First-principles data

| crystal | symmetry | case | method | remark | result |
|---|---|---|---|---|---|
| Si(100)-(2×1) with a monolayer of hydrogen (one H on every dimerized Si) | - | reaction Si-H* + BEt3 → Si-BEt2* + C2H6 (ligand exchange on a hydrogen-ended surface), computational cell spanning 1.18 nm^2 | r²SCAN+rVV10 | not checked against measurements | activation energy from the adsorbed state 0.91 eV; relative energy of the TS (separated reactants = 0) 0.45 eV; activation barrier for the reverse reaction, starting from the adsorbed products 0.92 eV; effective activation barrier E_eff (maximum height of any state above any preceding state, desorption included) 0.91 eV |
| Ga3AlP4 | P-43m | interstitial Cr, an ordered alloy | HSE06 hybrid DFT | a lower state may be missing; a less sure level; may be too deep; less sure for a partly filled d or f shell; this method missed its lab check | transition level ε(+/0) measured from the VBM 2.20 eV; transition level ε(+/0) measured down from the CBM 0.08 eV |
| aqueous ligand substitution [WO₂(C₂H₃O₂)(OH)(H₂O)₂] + C₂H₄O₂ → [WO₂(C₂H₄O₂)₂(OH)₂] + H₂O | - | ligand, in any protonation state: acetate | ωB97M-V/SMD//B3LYP-D4 with no outer waters | not checked against measurements, and ωB97M-V/SMD's mean absolute error on binding constants is 9.3 log units | log10(Keq) at T = 25 °C -1.1; ΔG°_rxn(25 °C) 6.3 kJ/mol |
| gaseous Co(NMe2)2 | - | name: bis(dimethylamido)cobalt | CCSD(T)//ωB97X-D3(BJ) | not checked against measurements; a ground state's spin is unsure | first adiabatic ionization energy 6.88 eV |
| B diffusion along the coincidence interface of Cu(111) with Ta-terminated WC-type TaN(0001) | - | matched at 4:3 surface cells, rotated by 30°, TaN strained by -0.6% and -0.6% | RPBE | the same calculation in r2SCAN missed its lab check; an idealized interface; may depend on the cell's width | energy barrier for interstitial boron migration parallel to [1̄01] 0.29 eV; energy barrier for interstitial boron migration parallel to [12̄1] 0.29 eV |
| clean (111) surface of copper | - | band of the antisymmetric Si-C stretch of CH3 bonded to Si (mixed with the rock of CH3 bonded to Si; 2 modes per cell) at the reacting site after the step SiMe3(NMe2) → SiMe3* + NMe2*, slab model with a cell area of 0.9 nm² | rev-vdW-DF2 | not checked against measurements; the product may have lower forms | infrared intensity per cell for polarization perpendicular to the surface 0.1 km/mol |
| hexagonal La₂O₃ | No. 164 | C substitutional on O (C_{O}), net magnetization 1 μB (q = -1), 0 μB (q = -2) | DD-r²SCAN | such barriers missed their lab check, and real ones can be far lower | classical e⁻ capture barrier (CCD curve crossing, q_initial = -1) 0.38 eV; Marcus barrier for electron capture in charge state -1 0.38 eV |
| a-Hf₂Si₂O₅N₂ | - | reaction Si-O + HCl → Si-Cl + H-O of one molecule with one Si-O bond, unperturbed host, one bond chosen as typical (1.67 Å): attacked Si coordinated by 2 O and 2 N, leaving O by 2 Si, angle to the bond 129° | r²SCAN+rVV10 | a learned potential made the glass | Bader charge on Si at the site of attack 3.15 e; QTAIM charge of the leaving O atom -1.65 e |
| hydroxylated m-HfO₂(1̄11) with 2.3 terminal and 2.3 bridging OH groups per nm² | - | band of the C-C stretch of CH3 bonded to C (one mode per cell) at the reacting site after the step O-H* + ZnEt2 → O-ZnEt* + C2H6, slab model with a cell area of 1.3 nm² | r²SCAN+rVV10 | such values missed their lab check in r2SCAN+rVV10; the product may have lower forms | harm. freq. 993 cm⁻¹; harmonic wavenumber after deuteration (H → D) 866 cm⁻¹ |
| bulk crystalline LaCl₃ | P63/m | etch reaction LaCl3(s) + 3 Hacnac(g) → La(acnac)3(g) + 3 HCl(g) (acnac = 4-iminopent-2-en-2-olate) | r²SCAN+rVV10 | - | overall reaction energy per atom removed 3.85 eV |
| alpha-Al₂O₃ | No. 167 | Hg substitutional on Al (Hg_{Al}), charge 0, spin 1/2, about C1 symmetry, nucleus: O with 3 Al at 1.82 to 1.94 Å and 1 Hg at 2.08 Å, 3.0 Å from the atom with the most spin | HSE06 hybrid DFT | the sign means little, as η is near 1 | e²qQ/h for ¹⁷O -2.87 MHz; asymmetry parameter η 0.97 |
| B1 MgO | - | Sc–H complex (Sc_{Mg}–Hᵢ), q = +1, S = 1/2, approximately C_3v symmetry | HSE06 hybrid DFT | this charge is never the stable one | total spin population on the H atoms 0.46 electrons; total spin population on the Mg atoms 0.02 electrons; total spin population on the O atoms 0.48 electrons; total spin population on the Sc atoms 0.04 electrons |
| amorphous In₂O₃ | - | O atom (bonded to 3 In; 2.20 Å from the defect) at interstitial H (charge -1; as a hydroxyl; nearest metals In at 2.7 Å, In at 2.8 Å, In at 2.9 Å, In at 3.2 Å and In at 3.7 Å) | HSE06 on r²SCAN geometries | such values missed their lab check; a learned potential made the glass; metals trap two of the electrons, and in HSE06 such forms are almost never as stable as charge +1 | ¹⁷O QCC (C_Q) 4.95 MHz |
| gas-phase reaction WCl5 + Si(NH2)(OSiH3)3 → W(NHSi(OSiH3)3)Cl4 + HCl | - | second reactant: a molecular model of an amino group on oxide; surface modeled: silicon oxynitride | PW6B95-D3(BJ)//ωB97X-D3(BJ) | not checked against measurements; strong spin-orbit coupling is left out | reaction enthalpy ΔHr (298 K) -33.2 kJ/mol |
| Si0.5Ge0.5(100)-(2×1), with one Cl on each dimer atom | - | recoil ejection of GeCl from the surface, kick 50° from the outward normal at a random open azimuth to the group GeCl as a whole, which has 2 Ge-Ge and 1 Ge-Si bonds to the surface and whose Ge lies 2.05 Å below the highest atom, 1.22 nm² cell at 0 K, one trajectory after a recoil of 8.153 eV | r²SCAN molecular dynamics | - | pull-back force on GeCl at 216.6 fs 0.16 eV/Å; pull-back force on GeCl at 254.24 fs 0.59 eV/Å; pull-back force on GeCl at 293.99 fs 0.55 eV/Å; pull-back force on GeCl at 345.49 fs 0.24 eV/Å; pull-back force on GeCl at 405.11 fs 0.10 eV/Å |
| O₃* → O₂* + O* on Ir(111) precovered with 7.8 CO/nm² | - | periodic surface cell of 1.03 square nanometres | rev-vdW-DF2 | this method missed its lab check on clean surfaces' barriers; the layer rearranges into a higher form than its reference, and a lower one may exist; no saddle, as the path falls straight to the products; the top lies below the separated reactants or products | proposed-path peak energy vs. separately adsorbed products 1.97 eV; maximum energy along the proposed reaction path, relative to the gas-phase reactant -2.38 eV |
| InF3(01-12) | - | ligand transfer F* + SOCl2 → Cl* + SOFCl, which hands Cl to a top In atom (originally bonded to 6 F), 1.17 nm² cell | transition-state theory on ωB97M-V//r²SCAN+rVV10 | r2SCAN+rVV10 missed its lab check on barriers; the barrier may be largely the molecule's release from another site | base-10 logarithm of the forward rate per unoccupied site in s⁻¹, from the gas at 1 Torr, 150 °C -0.8; base-10 logarithm of the forward rate per unoccupied site in s⁻¹, from the gas at 1 Torr, 250 °C -0.4; base-10 logarithm of the forward rate per unoccupied site in s⁻¹, from the gas at 1 Torr, 350 °C -0.1; log10 of the rate constant (s⁻¹) from the adsorbed state at 150 °C 4.6; log10 of the rate constant (s⁻¹) from the adsorbed state at 250 °C 6.3; log10 of the rate constant (s⁻¹) from the adsorbed state at 350 °C 7.4 |
| CO₂ on the GaN(0001) surface with 3/4 ML OH and 1/4 ML H₂O on the top Ga atoms | - | associative (non-dissociative) adsorption at 0.95 nm⁻² | ωB97M-V//r²SCAN+rVV10 | not checked against measurements; the slab has an unscreened polarization field; the surface is metastable, as it has a lower form; at best metastable, as a reacted form is lower in r2SCAN+rVV10 | electronic adsorption energy ΔE_ads, exothermic negative -0.30 eV |
| AlCTi₂ | No. 194 | F hopping between interstitial positions | r2SCAN meta-GGA | not checked against measurements | diffusion barrier in the (001) plane without zero-point correction 0.94 eV; (001) in-plane migration barrier with zero-point correction 0.94 eV |
| first transition state in the aqueous cleavage of the Si-O bond of Si(OH)3-OH by water (helped by HF) | - | 3 further explicit waters, etchant at 1 mol/L, associative path; at this point: Si-O forms | ωB97M-V/SMD//B3LYP-D4 | - | bond order (Wiberg) of the Si–O linkage to the departing fragment 0.64; IAO charge on the central Si atom 1.91 e; leaving-oxygen IAO charge -0.89 e; Wiberg bond order (WBO) of the forming silicon–oxygen bond 0.23 |
| antipolar Pbca-ZrO₂ with 6.25% of the host cations replaced by lanthanum and 1.56% of the oxygen sites left vacant to compensate | - | in-plane lattice fixed to the polar phase's (111) plane at +1% biaxial strain, most stable orientation of this phase, one Zr₃₀La₂O₆₃ special quasirandom structure | DFT (PBEsol) | not checked against measurements | pseudocubic lattice parameter, shortest axis 5.076 angstrom; middle pseudocubic lattice parameter 5.129 angstrom; maximum pseudocubic lattice parameter 5.294 angstrom |
| (112̄0) face of 4H-SiC, initially bare, after uptake of 14.9 O per square nanometre | - | reaction H2O(g) → O(surface) + H2(g), in-plane supercell area: 1.07 nm2 | rev-vdW-DF2//r²SCAN+rVV10 | r2SCAN+rVV10 missed its lab check on metals; a lower structure may exist; a rebuilt layer, which a real surface needn't reach | mean ΔE_rxn from zero up to this coverage -1.42 eV |
| F-dosed clean W(110), 14.2 F atoms/nm² | - | one impact of a neutral 25 eV Ar atom, incident along the normal, aimed at a point 0.1 Å from the middle of the widest gap between the top atoms, on a line that passes 1.92 Å from F 1.6 Å above the top and 1.74 Å from F 1.2 Å above the top, slab at 0 K, at the moment of the greatest force on the projectile | PBEsol on r²SCAN geometries | not checked against measurements; one trajectory, not a mean | potential energy referenced to the undisturbed surface and a distant projectile 15.83 eV |
| P_Si near the HfO₂/Si(001) interface | - | distance from interface 1 3.1 Å, within Si, upper (001) face adjoining HfO₂ | HSE06 hybrid DFT | one site in one model; shallow levels aren't counted | stable charge q for EV ≤ EF ≤ EC of Si 1 e |
| zinc-blende GaP | - | Ag substitutional on Ga (Ag_{Ga}), lowest-energy structure taken separately for each charge | DD-r²SCAN | the spin is unsure; not checked against measurements | transition level ε(0/-) measured from the VBM 0.50 eV; shift per unit pressure of the (0/-1) defect level measured from the valence band edge, ET − EV 0 meV/GPa; pressure dependence of the (0/-1) level depth below EC, d(EC − ET)/dP -17 meV/GPa |
| TiC | Fm-3m | Cd on Ti's site | optB86b-vdW on r²SCAN geometries | not checked against measurements | heat of solution of cadmium (references: bulk Cd and bulk Ti) 7.83 eV |
| a-InGaZnO₄ | - | reaction Ga-O + HBr → Ga-Br + H-O of one molecule with one Ga-O bond, lowest-lying among such bonds considered | PBE0-D3(BJ) on r²SCAN+rVV10 geometries | the same calculation in r2SCAN+rVV10 missed its lab check on reaction energies; a learned potential made the glass; the search is unsure in glasses with a metal; includes a lasting rearrangement of the glass | ΔE_rxn (vs. free molecule + empty glass, negative = favourable) -0.64 eV |
| amorphous HfSiO4 | - | reaction Hf-O + HBr → Hf-Br + H-O of one molecule with one Hf-O bond, at one 1.95 Å bond picked for a low product, with the attacked Hf bonded to 6 O, and the leaving O to 2 Hf at an angle of 107° to the bond, before the molecule comes | r²SCAN+rVV10 | a learned potential made the glass | Bader charge on Hf at the site of attack 2.58 e; QTAIM charge of the leaving O atom -1.21 e |
| Ta(CH₃O)* + NH₂* formation from Ta(CH₃O)(NH₂)* on the (101̄1) plane of ε-TaN with a terminating N layer | - | - | harmonic transition-state theory on rev-vdW-DF2 | this method missed its lab check on barriers | log10(kf/s⁻¹) at 200 °C 5.9; log10(kf/s⁻¹) at 300 °C 7.2; log10(kf/s⁻¹) at 400 °C 8.1; log10 kb (s⁻¹ per site, unit coverages) at 300 °C 6.1 |
| α-AlF₃(011̄2) with one extra AlF₃ formula unit | - | ligand transfer F* + Zn(acac)2 → acac* + ZnF(acac), which hands acac to the added Al atom (originally bonded to 5 F), in-plane supercell area: 1.92 nm2 | r²SCAN+rVV10 | the saddle covers only part of the step | Bader atomic charge of the reacting aluminum atom in the transition-state structure 2.65 e; Bader atomic charge of the reacting fluorine atom in the transition-state structure -0.87 e; Bader atomic charge of the reacting zinc atom in the transition-state structure 1.39 e |
| clean (100) surface of TiN | - | surface Ti atom (bonded to 5 N, and to O of the adsorbate; level with the adsorbate-free surface's top heavy atom) beside intact adsorbed WOCl4, adsorbed at a surface density of 0.86 × 10¹⁴ per cm² | r²SCAN on r²SCAN+rVV10 geometries | - | ground-state QTAIM charge of Ti 1.90 e; atoms-in-molecules (AIM) charge on Ti with the core vacancy present and its charge counted 1.52 e |
| GaF₃(011̄2) (6-fold coordinated site) | - | reaction Ga* + 3 F* + 2 Sn(acac)2(g) → Ga vacancy + GaF(acac)2(g) + 2 SnF(acac)(g) at a top Ga atom (originally bonded to 6 F), in-plane supercell area: 2.01 nm2 | RPBE//r²SCAN+rVV10 | r2SCAN+rVV10 missed its lab check on which materials etch | overall reaction energy per atom removed 0.48 eV |